Calculated properties

- Ag2 Ba1 Ge2, film, in (100) orientation,, about 9 Å thick, with Cu for the outermost Ag: HSE06 N(E) within ~0.2 eV of E_F 0.341 states/eV per atom
- RhPt2Pd8 in C2/m, (001) surface, 17.7 Å film: BLYP N(E) within ~0.2 eV of E_F 1.995 states/eV per atom
- Au1 Ba2 (110) in Fd3̄m, 11.6 Å film: r2SCAN+SOC N(E) within ~0.2 eV of E_F 0.771 states/eV per atom
- Ag3 F2 Se1 (010) in Immm, 5.2 Å film: LDA N(E) within ~0.2 eV of E_F 0.289 states/eV per atom
- Pt3 Rh1 (111) in Pm3̄m, 9.0 Å film: r²SCAN (remark: doubtful) N(E) within ~0.2 eV of E_F 1.917 states/eV per atom
- Cu1 Ge2 Ir1 La1 in I4̄m2: LDA N(E) within ~0.2 eV of E_F 0.688 states/eV per atom
- Hf1 Ir2 Sc1 (110) in P4/mmm, 6.6 Å film: TM N(E) within ~0.2 eV of E_F 0.647 states/eV per atom
- Al1 Ca1 Zn1 (100) in Imm2, 9.0 Å film: PBEsol (remark: doubtful) N(E) within ~0.2 eV of E_F 0.653 states/eV per atom
- Ti3 W1 (001) in Cmcm, 8.8 Å film: HSE12s N(E) within ~0.2 eV of E_F 0.789 states/eV per atom
- TiNb2Si6 in C222: PBEsol N(E) within ~0.2 eV of E_F 0.256 states/eV per atom, G_H 142.5 GPa, polycrystalline Young's modulus (Hill) 336.9 GPa, Poisson's ratio (Hill) 0.182, polycrystalline longitudinal elastic wave velocity v_l 8.377 km/s, transverse elastic wave velocity in the polycrystal 5.222 km/s
- YRhPdZn in F-43m: r²SCAN N(E) within ~0.2 eV of E_F 0.505 states/eV per atom, ⟨v_F⟩ 4.413 10⁵ m/s
- SrLa2Ag in P4mm, (110) surface, 5.3 Å film: HSE06 N(E) within ~0.2 eV of E_F 0.746 states/eV per atom
- Al2 Ca3 Si2 (010) in Immm, 11.1 Å film: r2SCAN+rVV10 N(E) within ~0.2 eV of E_F 0.384 states/eV per atom
- Au3 Cu1 Mg2 (010) in Cmmm, 6.7 Å film: r²SCAN N(E) within ~0.2 eV of E_F 0.369 states/eV per atom
- CoNiCu4 in P3m1, (11-20) surface, 5.0 Å film: HSE06 N(E) within ~0.2 eV of E_F 0.245 states/eV per atom, electron spin polarization in an energy window around E_F -4.76 %, highest spin moment of any atom 2.257 μ_B
- Ca2Rh in I4/mcm, (101) surface, 11.5 Å film: r²SCAN N(E) within ~0.2 eV of E_F 0.586 states/eV per atom